copper(II) selenide (CuSe) (P4/nmm, no. 129) by DFT-LDA -> DOS within ~0.2 eV of E$_{F}$ 0.672 states/eV per atom, Fermi velocity averaged over the Fermi surface 4.796 10⁵ m/s
Al$_{2}$BiLaO$_{6}$ (R32, no. 155), (0001) plane strained biaxially by -0.75% by GGA-PBE -> electron effective mass m* 0.33 m0
ordered CuAl$_{0.75}$Ga$_{0.25}$O$_{2}$ (P$\bar{3}$m1, no. 164) by MACE-MPA-0 (machine-learned potential) -> C$_{44}$ 36.30 GPa
F$_{7}$NaNi$_{2}$Sr (Imma, no. 74) by PBE+U -> cell parameter a 7.379 Å, b 7.617 Å, c-axis lattice parameter 10.53 Å
ordered W$_{0.5}$Mo$_{0.5}$Se$_{2}$ (P$\bar{6}$m2, no. 187), (0001) plane strained biaxially by -0.8% by PBE+D3(BJ) -> out-of-plane strain normal to (0001) 0.335 %
S$_{6}$Sn$_{2}$Ti, 2D slab by GGA-PBEsol -> EA 5.83 eV
ordered MnSe$_{0.5}$Te$_{0.5}$ (R3m, no. 160), in the ferromagnetic phase by GGA-PBE -> maximum local spin moment 4.298 μB
Na$_{4}$PtRuSb$_{4}$ (C2/m, no. 12) by r²SCAN -> minimum distance from Ru to its nearest neighbors 2.646 Å, d$_{max}$ from Ru to its first coordination shell 3.070 Å
ordered Cd$_{0.25}$Hg$_{0.5}$Zn$_{0.25}$Te (Pmm2, no. 25), +2.4% [001] uniaxial strain by GGA-PBE -> energy relative to the unstrained structure 1.561 meV/atom, tension-positive uniaxial stress 0.636 GPa
InScN2 (P3m1), P3m1 order with 12% unlike pairs by GGA-PBE (remark: doubtful: it includes the strain energy of another functional's geometry) -> energy relative to the P3m1 ordering with 25% unlike pairs -12.94 meV/atom
zirconium nitride (ZrN) (P6$_{3}$/mmc, no. 194) by WC (remark: doubtful) -> DOS within ~0.2 eV of E$_{F}$ 0.409 states/eV per atom, Fermi velocity averaged over the Fermi surface 6.331 10⁵ m/s
PtSiTi (F$\bar{4}$3m, no. 216) by PBE0 -> theoretical lowest direct bandgap 3.403 eV
polar orthorhombic hafnium oxide (Pca2$_{1}$, no. 29), +0.8% [010] uniaxial strain by HSE06@PBE -> theoretical VBM–CBM gap 6.29 eV [lab value: HfO2 (phase not stated): band gap 6.0 eV (gate dielectric)]
ordered HfTa$_{0.5}$Nb$_{0.5}$C$_{2}$ (Imma, no. 74), Imma site ordering, fraction of unlike pairs = 62% by PET-MAD-S 1.6 (machine-learned potential) -> bulk modulus K 250 GPa
ordered Ga$_{0.5}$Al$_{0.5}$As$_{0.5}$Sb$_{0.5}$ (Pmm2, no. 25) by DFT-LDA (remark: without LO-TO splitting) -> highest optical phonon frequency at Γ 352 cm^-1
NbMo (Cmmm), +1.5% shear strain between [010] and [100] by GGA-PBEsol -> DOS within ~0.2 eV of E$_{F}$ 0.609 states/eV per atom, Fermi velocity averaged over the Fermi surface 7.841 10⁵ m/s, energy relative to the unstrained structure 0.630 meV/atom, shear component of the stress tensor 0.821 GPa